| Formula | Space group | Case | Method | Remark | Result | experiment |
|---|---|---|---|---|---|---|
| sodalite-type C4A3 | - | - | r2SCAN (on a learned potential's structures, which DFT didn't relax again where its forces were small, with any size correction from that potential's own relaxations) | - | copper interstitial migration energy along the most favorable pathway 1.614 eV | - |
| Fe3Pt4 | I4/mmm | - | DFT (r2SCAN) | - | maximum atomic magnetic moment μ_max 3.36 μ_B; volume magnetization μ0M 1.27 T; abs(P(EF)) 41 %; E(lowest non-FM order) − E(FM) 8 meV per magnetic atom | - |
| cubic Bi3 Sr1 | Pm-3m | - | DFT (r2SCAN) | - | cell volume per atom 32 A^3/atom | - |
| monoclinic As2 O7 Sr1 Zn1 | P2_1/c | (001) surface | DFT (r2SCAN) | - | surface formation energy 0.8 J m-2 | - |
| Zr3TiN4 | Pm-3m | - | DFT (r2SCAN) | - | formation enthalpy -1.9 eV per atom | - |
| orthorhombic Ge1 Ni1 V1 | Pnma | - | DFT (r2SCAN) | - | ρ 7.66 g/cc; decomposition energy ΔEd (compound minus competing phases) -56 meV/atom; E_coh per atom 4.80 eV per atom; density of states at the Fermi level 0.15 per eV per atom | - |
| tetragonal Be1 Hg1 S2 | I-42d | - | G0W0 from r2SCAN (with r2SCAN's spin-orbit coupling added) | - | calculated G0W0+SOC direct band gap 2.78 eV; calculated difference between the direct and fundamental band gaps (G0W0+SOC) 0.00 eV | - |
| BiO(NO3) | Pcca | - | r2SCAN+D4 | - | total magnetic moment per atom 0.0 μ_B/atom | - |
| tetragonal Cs1 Li1 Te2 Zn1 | I-4m2 | - | r2SCAN+rVV10 | - | bulk modulus B0 25 GPa | - |
| BaZrO3 | R-3 | - | G0W0 with spin-orbit coupling | - | calculated band gap Eg 6.3 eV | BaZrO3 (cubic perovskite, Pm-3m): band gap = 5.3 eV |
| monoclinic S3 V1 | P2_1/m | (10-2) surface | r2SCAN+D4 | may be polar | surface formation energy 0.4 J m-2 | - |
| orthorhombic Nb14 S5 | Pnma | (100) surface | DFT-PBEsol | - | surface formation energy 1.9 J m-2 | - |
| Mg2Al2Po5 | P-3m1 | - | hybrid DFT (HSE06) | - | calculated min. direct gap 0.26 eV | - |
| C36 MgNi2 | P63/mmc | - | DFT (r2SCAN) | - | formation enthalpy -0.2 eV per atom | formation enthalpy = -55.2 kJ/mol, or -0.191 eV/atom |
| orthorhombic Ti1 W3 | Immm | - | DFT (r2SCAN) | - | bulk modulus B0 256 GPa | - |
| monoclinic Bi4 S9 Sb2 | C2/c | - | r2SCAN+rVV10 | - | formation enthalpy -0.3 eV per atom | - |
| cubic Ru2 Sb1 Sc1 | Fm-3m | - | r2SCAN+rVV10 | - | cell volume per atom 16 A^3/atom | - |
| orthorhombic cyclooctasulfur oxide (S8O) | Pca2_1 | point defect H_i | the study of a defect in DD-RSH-CAM (with r2SCAN+rVV10's lattice and size correction) | - | defect acceptor level above the VBM (DD-RSH-CAM) 2.88 eV; DD-RSH-CAM depth of the defect's deepest level from the nearer band edge 2.22 eV; depth of the hydrogen interstitial donor level below the conduction band edge, from DD-RSH-CAM 2.22 eV; DD-RSH-CAM defect formation energy of the +1 hydrogen interstitial at the valence band edge (relative to gaseous H2) -0.88 eV | - |
| monoclinic Cu2 Ge1 S1 Se2 | Cc | - | hybrid DFT (HSE06) | - | calculated band gap Eg 0.9 eV | - |
| monoclinic Al18 Mn8 Ni9 Sb1 | C2/m | - | DFT (r2SCAN) | - | ρ 5.51 g/cc; decomposition energy ΔEd (compound minus competing phases) 81 meV/atom; E_coh per atom 4.17 eV per atom; density of states at the Fermi level 0.42 per eV per atom | - |
| cubic C27 Pb1 Si26 | F-43m | (110) surface | DFT (r2SCAN) | - | E_vac − E_VBM 5.6 eV | - |
| monoclinic C1 N2 Ti8 | C2/m | dilute Mn impurity | DFT (r2SCAN) | - | solution enthalpy ΔH_sol of manganese 0.69 eV; ΔH_sol(Mn) at saturation 0.94 eV; ΔV per Mn atom -4.1 Å3 | - |
| Sc2FeAl4Si2 | I4/mmm | - | DFT (r2SCAN) | - | maximum atomic magnetic moment μ_max 1.11 μ_B; volume magnetization μ0M 0.00 T; abs(P(EF)) 0.00 %; E(lowest non-FM order) − E(FM) -57 meV per magnetic atom | - |
| orthorhombic As1 In4 P3 | Amm2 | - | hybrid DFT (HSE06) | - | total magnetic moment per atom 0.0 μ_B/atom | - |